First-principles data

Calculations on a Ga atom (bonded to 4 O at 1.82 to 1.87 Å) (the lower in coupling of 2 such) in amorphous gallium-zinc oxide (5:1 Ga:Zn) (defect-free, quenched sample 5) with HSE06 on r2SCAN geometries (remark: such values missed their lab check; a learned potential made the glass) yield a ⁷¹Ga QCC (C_Q) of 10.9 MHz.